Calculated properties

Within G₀W₀@r2SCAN (with r2SCAN's spin-orbit coupling added), TaBiO₄ (space group C2/c) is found to have a calculated minimum direct band gap (G0W0+SOC) of 4.23 eV and a calculated difference between the direct and fundamental band gaps (G0W0+SOC) of 0.21 eV.

Within r2SCANh, PdSb₃₂O₄₇ (space group P1) is found to have a formation energy from the elements of -1.3 eV per atom.

Within r2SCAN+rVV10, In₂CdGeN₄ (space group I4̄) is found to have a cell volume per atom of 14 Å3/atom.

Within the study of a defect (r2SCAN, against HSE06's band edges), the hydrogen interstitial (Hᵢ) in Al₄CaSr₆O₁₂Te (space group P4/mmm) is found to have a defect formation energy at mid-gap under the most favorable growth conditions of -0.05 eV.